compound	space group	system	method	result	observed
TiNiB	P-3m1	on the lattice of TiAuB	TPSS	DOS within ~0.2 eV of EF 0.699 states/eV per atom	-
intermetallic MnCo2Al3	P4/mmm, no. 123	-	MACE-MPA-0 (machine-learned potential)	K0 142 GPa	-
lead magnesium zinc telluride Pb2MgZnTe4	Pmmm, no. 47	-	r²SCAN	mass density 6.932 g/cc; avg. NN distance rNN 3.103 Å; lattice parameter along the a axis 4.416 Å; lattice parameter b 6.218 Å; lattice constant c 8.850 Å; average distance from the Te site to its 6 nearest neighbors 3.120 Å	-
vanadium molybdenum selenide V2MoSe6	P-1, no. 2	ordered, space group C2/m	r2SCAN+D3(BJ)	lattice parameter along the a axis 3.315 Å; lattice parameter b 7.428 Å; lattice constant c 8.094 Å; mass density 6.143 g/cc; avg. NN distance rNN 2.428 Å	-
CdAgSbS4	I-4, no. 82	keeping the AgCdPS4 lattice	r2SCAN+D3(BJ)	harmonic mean of the directional hole effective masses 0.948 mₑ	-
silver gallium selenide AgGaSe2	P42/m, no. 84	-	GGA-PBEsol	second-order elastic constant C33 42.56 GPa; second-order elastic constant C44 0.74 GPa; Poisson's ratio νH in the Hill approximation 0.322; speed of sound (longitudinal, polycrystalline) 1.652 km s⁻¹; S-wave velocity of the polycrystalline material 0.846 km s⁻¹; θD from elastic constants 91.24 K	AgGaSe2 (chalcopyrite, I-42d): Debye temperature = 156 K
ZnLi2Br2I2	P1, no. 1	-	PET-MAD-S 1.6 (machine-learned potential)	K0 14 GPa	-
MgZrSc5Sn	Amm2	-	HSE	E_f -0.21 eV/atom	-
CS2	Cmce, no. 64	pressurized to 2 GPa	r2SCAN+rVV10	harmonic mean of the directional hole effective masses 0.800 mₑ	-
vanadium iridium nickel silicide V3IrNi3Si5	R3m, no. 160	-	BEEF-vdW	total magnetic moment per atom 0.10 μ_B/atom	-
intermetallic Co3Pt4Cu5	P3m1, no. 156	keeping the Co3Ag4Cu5 lattice	rVV10	DOS within ~0.4 eV of EF 0.802 states/eV per atom; spin polarization P close to the Fermi level -35.55 %; largest atomic spin magnetic moment 1.843 μB	-
intermetallic Ni2PtAl5	Imm2, no. 44	-	GGA-PBEsol	E_f -0.50 eV/atom	-